Calculated properties

r2SCAN predicts that Mg3RuO5 in Cm has a formation energy of -2.34 eV/atom.
r2SCAN gives ordered AgThNTe0.5Se0.5 in R3m a formation energy of -1.30 eV/atom.
r²SCAN+rVV10 gives Os2ScAs in Fm-3m a formation energy of -0.10 eV/atom.
r²SCAN+rVV10 gives VIn2AsSe6 in Pm a formation energy of -0.58 eV/atom.
r2SCAN predicts that Ga3Cu5Cr2 in P21/m has a formation energy of -0.07 eV/atom.
r²SCAN+rVV10 gives ZrY2GeSe6 in R3 (non-spin-polarized) a formation energy of -1.52 eV/atom.
r2SCAN predicts that Co2Pd6B in P-3m1 has a formation energy of -0.04 eV/atom.
r2SCAN gives Mn7C in P2/m a formation energy of 0.00 eV/atom.
r²SCAN+rVV10 gives MoS in Pm a formation energy of -0.70 eV/atom.
r2SCAN gives Co3NiIr5Pt in Pm a formation energy of 0.02 eV/atom.
r2SCAN predicts that Nb3Sb in Pm-3n has a formation energy of -0.36 eV/atom.
r2SCAN gives La2AlWN5 in P21/c a formation energy of -1.41 eV/atom.
r²SCAN+U gives VFeYLaO6 in P21 a formation energy of -3.05 eV/atom.
r2SCAN gives Al5NiMg in P2/m a formation energy of -0.22 eV/atom.
r²SCAN+U gives Cu3NiO5 in P-1 a formation energy of -0.78 eV/atom.
r²SCAN+U+rVV10 gives FeNa2I4 in Amm2 a formation energy of -0.93 eV/atom.
r²SCAN+rVV10 gives SnTi2O5 in P21/c a formation energy of -2.88 eV/atom.
r2SCAN predicts that Mo2SrO7 in P21/c has a formation energy of -2.46 eV/atom.
r²SCAN+U+rVV10 gives VCrF7 in P21/c a formation energy of -3.00 eV/atom.
r2SCAN predicts that In2C in P-1 has a formation energy of 0.02 eV/atom.
r²SCAN+U gives FeCo3F12 in P-1 a formation energy of -2.24 eV/atom.
r²SCAN+rVV10 gives Mn3CoP3 in Pnma a formation energy of -0.52 eV/atom.
r2SCAN gives TiB4 in Immm a formation energy of -0.26 eV/atom.
r2SCAN gives InTiC in P4/nmm a formation energy of -0.63 eV/atom.